Task: estimate the DFT-r2SCAN result for a Si dangling bond (backed by three Si, a centre of the Pb family) near the interface of SiO2 on Si0.75Ge0.25(110) pseudomorphic to Si (0.9 Å into the Si0.75Ge0.25 from interface 1, total charge 0, reaction: Si• + HF → Si-F + H) (remark: one path at one site in one model; the released atom ends up bonded, not free; only H's modes are counted; not checked against measurements).
Answer: ΔE_ZPE‡ (forward, H) -0.238 eV, change in forward barrier height due to zero-point energy, deuterated -0.169 eV, zero-point contribution to the barrier of the back reaction with hydrogen -0.091 eV, ΔZPE‡_rev (D) -0.064 eV, zero-point vibrational energy (ZPVE) correction to the energy of reaction, with H -0.148 eV and zero-point energy correction to the reaction energy, with deuterium -0.104 eV

Q: What does DFT-r2SCAN give for a Si dangling bond (backed by three Si) near the interface of HfO2 on Si(001) (0.6 Å into the Si from interface 1, the upper (001) face of Si against HfO2, total charge 0, reaction: Si-H → bare Si + H in a nearby bond) (remark: one path at one site in one model; the products have a lower arrangement; only H's modes are counted; the same calculation in HSE06 missed its lab check)?
A: The ΔE_ZPE‡ (forward, H) is -0.073 eV, the change in forward barrier height due to zero-point energy, deuterated is -0.052 eV, the zero-point contribution to the barrier of the back reaction with hydrogen is -0.051 eV, the ΔZPE‡_rev (D) is -0.036 eV, the zero-point vibrational energy (ZPVE) correction to the energy of reaction, with H is -0.022 eV and the zero-point energy correction to the reaction energy, with deuterium is -0.016 eV.

Task: estimate the DFT-r2SCAN result for a regular Ge-Ge bond near the interface of nitrided GeO2 on Ge(001) (1.1 Å into the Ge from interface 2, total charge 0, reaction: among the atoms of Ge-Ge + H2O, a step that breaks Ge-Ge and O-H and forms Ge-H and Ge-H) (remark: one path at one site in one model; a more direct path may be much lower; only H's modes are counted; not checked against measurements).
Answer: ΔE_ZPE‡ (forward, H) -0.187 eV, change in forward barrier height due to zero-point energy, deuterated -0.133 eV, zero-point contribution to the barrier of the back reaction with hydrogen -0.059 eV, ΔZPE‡_rev (D) -0.042 eV, zero-point vibrational energy (ZPVE) correction to the energy of reaction, with H -0.129 eV and zero-point energy correction to the reaction energy, with deuterium -0.091 eV

Task: estimate the DFT-r2SCAN result for regular O atom near the a-Al2O3/a-In3GaZn2O8 interface (5.2 Å into the amorphous Al2O3 from interface 1, total charge +1, reaction: O-H → H on another O, sought towards the channel's middle) (remark: one path at one site in one model; only H's modes are counted; not checked against measurements).
Answer: ΔE_ZPE‡ (forward, H) -0.127 eV, change in forward barrier height due to zero-point energy, deuterated -0.090 eV, zero-point contribution to the barrier of the back reaction with hydrogen -0.128 eV, ΔZPE‡_rev (D) -0.091 eV, zero-point vibrational energy (ZPVE) correction to the energy of reaction, with H 0.001 eV and zero-point energy correction to the reaction energy, with deuterium 0.001 eV

Task: estimate the DFT-r2SCAN result for an N(Si)2(Ga) dangling-bond defect near the interfaces of Si3N4 with the polar faces of Al0.25Ga0.75N (1.4 Å into the amorphous Si3N4 from interface 1, the metal face, (0001), of Al0.25Ga0.75N against Si3N4, total charge +1, reaction: N-H + H on an anion → bare N + H2) (remark: one path at one site in one model; a lower spin state wasn't relaxed; only H's modes are counted; not checked against measurements).
Answer: ΔE_ZPE‡ (forward, H) -0.261 eV, change in forward barrier height due to zero-point energy, deuterated -0.185 eV, zero-point contribution to the barrier of the back reaction with hydrogen -0.025 eV, ΔZPE‡_rev (D) -0.018 eV, zero-point vibrational energy (ZPVE) correction to the energy of reaction, with H -0.236 eV and zero-point energy correction to the reaction energy, with deuterium -0.167 eV

Task: estimate the DFT-r2SCAN result for a Si dangling bond (backed by two Si and one O) near the interface of SiO2 on Si(001) (model 3) (0.7 Å into the Si from interface 2, total charge +1, reaction: Si-H + H on an anion → bare Si + H2) (remark: one path at one site in one model; the H2 is bound to the site; only H's modes are counted; the same calculation in HSE06 missed its lab check).
Answer: ΔE_ZPE‡ (forward, H) -0.100 eV, change in forward barrier height due to zero-point energy, deuterated -0.071 eV, zero-point contribution to the barrier of the back reaction with hydrogen -0.013 eV, ΔZPE‡_rev (D) -0.009 eV, zero-point vibrational energy (ZPVE) correction to the energy of reaction, with H -0.087 eV and zero-point energy correction to the reaction energy, with deuterium -0.062 eV

Q: What does DFT-r2SCAN give for an In dangling bond (back-bonded to two P and one O) near the Al2O3/In-terminated InP(001) interface (0.4 Å into the InP from interface 2, the lower cation-terminated (001) face of InP against Al2O3, total charge 0, reaction: In-H → bare In + H in a nearby bond) (remark: one path at one site in one model; the bonds that change differ from those named; the products have a lower arrangement; only H's modes are counted; not checked against measurements)?
A: The ΔE_ZPE‡ (forward, H) is -0.047 eV, the change in forward barrier height due to zero-point energy, deuterated is -0.033 eV, the zero-point contribution to the barrier of the back reaction with hydrogen is -0.094 eV, the ΔZPE‡_rev (D) is -0.067 eV, the zero-point vibrational energy (ZPVE) correction to the energy of reaction, with H is 0.048 eV and the zero-point energy correction to the reaction energy, with deuterium is 0.034 eV.

Q: What does DFT-r2SCAN give for an O vacancy near the interface of SiO2 on both polar faces of 4H-SiC (0.9 Å into the amorphous SiO2 from interface 1, the Si face, (0001), of 4H-SiC against SiO2, total charge 0, reaction: Si-Si + H2 → Si-H + H-Si) (remark: one path at one site in one model; may include a change elsewhere in the stack; only H's modes are counted; not checked against measurements)?
A: The ΔE_ZPE‡ (forward, H) is -0.027 eV, the change in forward barrier height due to zero-point energy, deuterated is -0.019 eV, the zero-point contribution to the barrier of the back reaction with hydrogen is -0.099 eV, the ΔZPE‡_rev (D) is -0.070 eV, the zero-point vibrational energy (ZPVE) correction to the energy of reaction, with H is 0.072 eV and the zero-point energy correction to the reaction energy, with deuterium is 0.051 eV.

Task: estimate the DFT-r2SCAN result for vacant O site near the boundary between non-crystalline SiO2 and non-crystalline InGaZnO4 (model 2) (5.4 Å into the amorphous SiO2 from interface 1, total charge 0, reaction: Si-Si + H2 → Si-H + H-Si) (remark: one path at one site in one model; may include a change elsewhere in the stack; only H's modes are counted; not checked against measurements).
Answer: ΔE_ZPE‡ (forward, H) 0.023 eV, change in forward barrier height due to zero-point energy, deuterated 0.017 eV, zero-point contribution to the barrier of the back reaction with hydrogen -0.111 eV, ΔZPE‡_rev (D) -0.078 eV, zero-point vibrational energy (ZPVE) correction to the energy of reaction, with H 0.134 eV and zero-point energy correction to the reaction energy, with deuterium 0.095 eV

Task: estimate the DFT-r2SCAN result for a Ga dangling bond (backed by three N) near the interface of SiO2 on the polar faces of GaN (0.7 Å into the GaN from interface 1, the Ga face, (0001), of GaN against SiO2, total charge 0, reaction: Ga-H + H′2 → Ga-H′ + HH′) (remark: one path at one site in one model; an end point may not be fully relaxed; more than one step, with one saddle converged; the path dips below its end; only H's modes are counted, with one too many at the saddle; not checked against measurements).
Answer: ΔE_ZPE‡ (forward, H) -0.031 eV, change in forward barrier height due to zero-point energy, deuterated -0.022 eV, zero-point contribution to the barrier of the back reaction with hydrogen 0.034 eV, ΔZPE‡_rev (D) 0.024 eV, zero-point vibrational energy (ZPVE) correction to the energy of reaction, with H -0.064 eV and zero-point energy correction to the reaction energy, with deuterium -0.046 eV

Q: What does DFT-r2SCAN give for regular Hf-O bond near the a-HfO2/a-SiO2 interface (2.1 Å into the amorphous HfO2 from interface 1, total charge 0, reaction: Hf-O + HF → Hf-F + H-O) (remark: one path at one site in one model; only H's modes are counted, with one too many at the saddle; not checked against measurements)?
A: The ΔE_ZPE‡ (forward, H) is 0.019 eV, the change in forward barrier height due to zero-point energy, deuterated is 0.013 eV, the zero-point contribution to the barrier of the back reaction with hydrogen is -0.008 eV, the ΔZPE‡_rev (D) is -0.005 eV, the zero-point vibrational energy (ZPVE) correction to the energy of reaction, with H is 0.026 eV and the zero-point energy correction to the reaction energy, with deuterium is 0.019 eV.

Task: estimate the DFT-r2SCAN result for near-interface V_N, Si3N4 on the polar faces of GaN (1.4 Å into the GaN from interface 1, the Ga face, (0001), of GaN against Si3N4, total charge +2, reaction: H in the N vacancy → the vacancy + H on a nearby anion) (remark: one path at one site in one model; only H's modes are counted; not checked against measurements).
Answer: ΔE_ZPE‡ (forward, H) 0.013 eV, change in forward barrier height due to zero-point energy, deuterated 0.010 eV, zero-point contribution to the barrier of the back reaction with hydrogen -0.173 eV, ΔZPE‡_rev (D) -0.122 eV, zero-point vibrational energy (ZPVE) correction to the energy of reaction, with H 0.186 eV and zero-point energy correction to the reaction energy, with deuterium 0.132 eV

Task: estimate the DFT-r2SCAN result for an N dangling bond (backed by two Si) near the interface of Si3N4 on Si(001) (0.0 Å into the Si from interface 2, total charge +1, reaction: among the atoms of N-H + H in a bond of the channel, a step that breaks Si-H and Si-H and forms Si-Si and N-H) (remark: one path at one site in one model; a more direct path may be much lower; the reactants have a lower arrangement; only H's modes are counted; the same calculation in HSE06 missed its lab check).
Answer: ΔE_ZPE‡ (forward, H) -0.083 eV, change in forward barrier height due to zero-point energy, deuterated -0.059 eV, zero-point contribution to the barrier of the back reaction with hydrogen -0.185 eV, ΔZPE‡_rev (D) -0.131 eV, zero-point vibrational energy (ZPVE) correction to the energy of reaction, with H 0.102 eV and zero-point energy correction to the reaction energy, with deuterium 0.072 eV

Q: What does DFT-r2SCAN give for an O vacancy near the interface of amorphous HfO2 on amorphous InGa3Zn2O8 (6.3 Å into the amorphous InGa3Zn2O8 from interface 2, total charge +2, reaction: H in the O vacancy + H on a nearby anion → the vacancy + H2) (remark: one path at one site in one model; may include a change elsewhere in the stack; only H's modes are counted, with one too many at the saddle; not checked against measurements)?
A: The ΔE_ZPE‡ (forward, H) is -0.120 eV, the change in forward barrier height due to zero-point energy, deuterated is -0.085 eV, the zero-point contribution to the barrier of the back reaction with hydrogen is -0.016 eV, the ΔZPE‡_rev (D) is -0.012 eV, the zero-point vibrational energy (ZPVE) correction to the energy of reaction, with H is -0.104 eV and the zero-point energy correction to the reaction energy, with deuterium is -0.073 eV.

Q: What does DFT-r2SCAN give for regular O atom near the a-HfO2/a-In3GaZn2O8 interface (0.1 Å into the amorphous HfO2 from interface 2, total charge +1, reaction: O-H → H on another O, sought towards the channel's middle) (remark: one path at one site in one model; may include a change elsewhere in the stack; only H's modes are counted, with one too many at the saddle; not checked against measurements)?
A: The ΔE_ZPE‡ (forward, H) is -0.021 eV, the change in forward barrier height due to zero-point energy, deuterated is -0.015 eV, the zero-point contribution to the barrier of the back reaction with hydrogen is -0.025 eV, the ΔZPE‡_rev (D) is -0.017 eV, the zero-point vibrational energy (ZPVE) correction to the energy of reaction, with H is 0.003 eV and the zero-point energy correction to the reaction energy, with deuterium is 0.002 eV.

Q: What does DFT-r2SCAN give for regular Zn-O bond near the a-HfO2/a-InGaZnO4 interface (0.4 Å into the amorphous HfO2 from interface 1, total charge 0, reaction: Zn-O + H2 → Zn-H + H-O) (remark: one path at one site in one model; the reactants have a lower arrangement; the products have a lower arrangement; only H's modes are counted; not checked against measurements)?
A: The ΔE_ZPE‡ (forward, H) is -0.106 eV, the change in forward barrier height due to zero-point energy, deuterated is -0.075 eV, the zero-point contribution to the barrier of the back reaction with hydrogen is -0.150 eV, the ΔZPE‡_rev (D) is -0.106 eV, the zero-point vibrational energy (ZPVE) correction to the energy of reaction, with H is 0.044 eV and the zero-point energy correction to the reaction energy, with deuterium is 0.031 eV.

Task: estimate the DFT-r2SCAN result for O-vacancy defect near the interface of an amorphous ZrO2 film on amorphous Al2O3 (0.1 Å into the amorphous Al2O3 from interface 1, total charge +1, reaction: H in the O vacancy → the vacancy + H on a nearby anion) (remark: one path at one site in one model; an end point may not be fully relaxed; the reactants have a lower arrangement; only H's modes are counted; not checked against measurements).
Answer: ΔE_ZPE‡ (forward, H) -0.061 eV, change in forward barrier height due to zero-point energy, deuterated -0.043 eV, zero-point contribution to the barrier of the back reaction with hydrogen -0.167 eV, ΔZPE‡_rev (D) -0.118 eV, zero-point vibrational energy (ZPVE) correction to the energy of reaction, with H 0.107 eV and zero-point energy correction to the reaction energy, with deuterium 0.075 eV

Q: What does DFT-r2SCAN give for an N vacancy near the interface of Si2N2O on Si(001) (0.2 Å into the Si from interface 1, total charge +1, reaction: the N vacancy + H2 → 2 H on its cations) (remark: one path at one site in one model; only H's modes are counted; not checked against measurements)?
A: The ΔE_ZPE‡ (forward, H) is -0.081 eV, the change in forward barrier height due to zero-point energy, deuterated is -0.058 eV, the zero-point contribution to the barrier of the back reaction with hydrogen is -0.090 eV, the ΔZPE‡_rev (D) is -0.064 eV, the zero-point vibrational energy (ZPVE) correction to the energy of reaction, with H is 0.009 eV and the zero-point energy correction to the reaction energy, with deuterium is 0.006 eV.

Q: What does DFT-r2SCAN give for O-vacancy defect near the interface of an amorphous Al2O3 film on amorphous InGaZn4O7 (1.4 Å into the amorphous InGaZn4O7 from interface 2, total charge 0, reaction: the O vacancy + H2 → 2 H on its cations) (remark: one path at one site in one model; the reactants have a lower arrangement; only H's modes are counted; not checked against measurements)?
A: The ΔE_ZPE‡ (forward, H) is -0.105 eV, the change in forward barrier height due to zero-point energy, deuterated is -0.075 eV, the zero-point contribution to the barrier of the back reaction with hydrogen is -0.039 eV, the ΔZPE‡_rev (D) is -0.027 eV, the zero-point vibrational energy (ZPVE) correction to the energy of reaction, with H is -0.067 eV and the zero-point energy correction to the reaction energy, with deuterium is -0.047 eV.

Task: estimate the DFT-r2SCAN result for the •Si≡Si_2O defect in the near-interface region of HfO2/SiO2 on (001)-oriented Si (structural model 2) (0.5 Å into the Si from interface 1, the upper (001) face of Si against SiO2, total charge +1, reaction: Si-H + H on an anion → bare Si + H2) (remark: one path at one site in one model; the reactants have a lower arrangement; only H's modes are counted; the same calculation in HSE06 missed its lab check).
Answer: ΔE_ZPE‡ (forward, H) -0.158 eV, change in forward barrier height due to zero-point energy, deuterated -0.112 eV, zero-point contribution to the barrier of the back reaction with hydrogen 0.061 eV, ΔZPE‡_rev (D) 0.043 eV, zero-point vibrational energy (ZPVE) correction to the energy of reaction, with H -0.219 eV and zero-point energy correction to the reaction energy, with deuterium -0.155 eV

Task: estimate the DFT-r2SCAN result for a Si dangling bond (backed by three Si, a model of the Pb1 centre) near the interface of (001) silicon with a Si4O5N2 overlayer (1.0 Å into the Si from interface 2, total charge +1, reaction: Si-H + H on an anion → bare Si + H2) (remark: one path at one site in one model; the H2 is bound to the site; only H's modes are counted; the same calculation in HSE06 missed its lab check).
Answer: ΔE_ZPE‡ (forward, H) -0.105 eV, change in forward barrier height due to zero-point energy, deuterated -0.074 eV, zero-point contribution to the barrier of the back reaction with hydrogen -0.013 eV, ΔZPE‡_rev (D) -0.009 eV, zero-point vibrational energy (ZPVE) correction to the energy of reaction, with H -0.092 eV and zero-point energy correction to the reaction energy, with deuterium -0.065 eV

Task: estimate the DFT-r2SCAN result for a Si dangling bond (backed by two Si and one O) near the interface of Al2O3 on Si(001) (0.6 Å into the Si from interface 2, the lower (001) face of Si against Al2O3, total charge +1, reaction: Si-H → bare Si + H in a nearby bond) (remark: one path at one site in one model; only H's modes are counted; the same calculation in HSE06 missed its lab check).
Answer: ΔE_ZPE‡ (forward, H) -0.070 eV, change in forward barrier height due to zero-point energy, deuterated -0.050 eV, zero-point contribution to the barrier of the back reaction with hydrogen -0.054 eV, ΔZPE‡_rev (D) -0.038 eV, zero-point vibrational energy (ZPVE) correction to the energy of reaction, with H -0.016 eV and zero-point energy correction to the reaction energy, with deuterium -0.011 eV

Task: estimate the DFT-r2SCAN result for regular O atom near the a-HfO2/a-InGaZn4O7 interface (2.9 Å into the amorphous InGaZn4O7 from interface 2, total charge +1, reaction: O-H → H on another O, sought towards the channel's middle) (remark: one path at one site in one model; the reactants have a lower arrangement; only H's modes are counted; not checked against measurements).
Answer: ΔE_ZPE‡ (forward, H) -0.149 eV, change in forward barrier height due to zero-point energy, deuterated -0.105 eV, zero-point contribution to the barrier of the back reaction with hydrogen -0.145 eV, ΔZPE‡_rev (D) -0.103 eV, zero-point vibrational energy (ZPVE) correction to the energy of reaction, with H -0.004 eV and zero-point energy correction to the reaction energy, with deuterium -0.003 eV

Task: estimate the DFT-r2SCAN result for a dangling bond on an As atom back-bonded to one As, one Ga and one In, near the interface between Al2O3 and In0.5Ga0.5As(001) terminated by As (1.3 Å into the In0.5Ga0.5As from interface 1, the upper As-terminated (001) face of In0.5Ga0.5As against Al2O3, total charge 0, reaction: As• + H2O → As-OH + H) (remark: one path at one site in one model; the released atom ends up bonded, not free; an end point may not be fully relaxed; more than one step, with one saddle converged; the path dips below its start; only H's modes are counted; not checked against measurements).
Answer: ΔE_ZPE‡ (forward, H) -0.244 eV, change in forward barrier height due to zero-point energy, deuterated -0.173 eV, zero-point contribution to the barrier of the back reaction with hydrogen -0.068 eV, ΔZPE‡_rev (D) -0.048 eV, zero-point vibrational energy (ZPVE) correction to the energy of reaction, with H -0.176 eV and zero-point energy correction to the reaction energy, with deuterium -0.124 eV